Calculated properties

rev-vdW-DF2//r2SCAN+rVV10 run on bare TiN(100), tricarbonyl(trimethylenemethane)ruthenium adsorbed on a full inhibitor layer of diethyl sulfide (bound by Et2S → C2H5S* + C2H5*; 2.2 per nm²), 1.78 nm² cell (remark: not checked against measurements; its electronic state is in doubt) finished: molecular adsorption energy (negative if bound) = -0.78 eV
optB88-vdW//r2SCAN+rVV10 run on amorphous HfO₂ surface with an OH density of 6.7 nm⁻², dicarbonyl(cyclopentadienyl)cobalt adsorbed, supercell area of 1.19 nm² (remark: not checked against measurements; one patch of a glass that a learned potential made) finished: molecular adsorption energy (negative if bound) = -1.04 eV
rev-vdW-DF2//r2SCAN+rVV10 run on clean W(110) surface, tricarbonyl(cycloheptatriene)molybdenum adsorbed on a full inhibitor layer of ethanol (bound by EtOH → C2H5O* + ½ H2; 6.7 per nm²), less one molecule per cell,, supercell area of 1.48 nm² (remark: not checked against measurements; it binds more strongly between the inhibitors; the reference layer relaxed to a lower form) finished: molecular adsorption energy (negative if bound) = -0.33 eV
r2SCAN+rVV10 run on amorphous SiO₂ surface with an OH density of 4.1 nm⁻², dicarbonyl(methylcyclopentadienyl)(nitrosyl)molybdenum adsorbed on a full inhibitor layer of acetic acid (bound by AcOH + OH* → C2H3O2* + H2O; 3.4 per nm²), supercell area of 1.45 nm² (remark: not checked against measurements; one patch of a glass that a learned potential made; the slab has a lower form) finished: molecular adsorption energy (negative if bound) = -0.73 eV
optB88-vdW//r2SCAN+rVV10 run on amorphous MoO3 with 4.1 OH per nm² (a model of molybdenum's native oxide), dimethylbis(methylcyclopentadienyl)hafnium adsorbed, 1.46 nm² cell (remark: not checked against measurements; one patch of a glass that a learned potential made) finished: molecular adsorption energy (negative if bound) = -1.14 eV
optB88-vdW//r2SCAN+rVV10 run on bare Cu(110), MoO2Cl2 adsorbed on a full inhibitor layer of aniline (bound by aniline → C6H6N* + ½ H2; 3.7 per nm²), 1.08 nm² cell (remark: not checked against measurements; it binds more strongly between the inhibitors) finished: molecular adsorption energy (negative if bound) = -0.79 eV
optB88-vdW//r2SCAN+rVV10 run on bare Ru(0001), tricarbonyl(trimethylenemethane)ruthenium adsorbed on a full inhibitor layer of imidazole (bound by imidazole → C3H3N2* + ½ H2; 4.4 per nm²), 1.57 nm² cell (remark: not checked against measurements) finished: molecular adsorption energy (negative if bound) = -0.78 eV
optB88-vdW//r2SCAN+rVV10 run on amorphous Si3N4 with 4.3 NH2 and 4.3 NH per nm², MoCl5 adsorbed on a full inhibitor layer of butyltrihydroxysilane (bound by Si(nBu)(OH)3 + NH2* → SiC4H11O3* + NH3; 3.4 per nm²), 1.16 nm² cell (remark: not checked against measurements; its electronic state is in doubt; one patch of a glass that a learned potential made; the slab has a lower form) finished: molecular adsorption energy (negative if bound) = -0.82 eV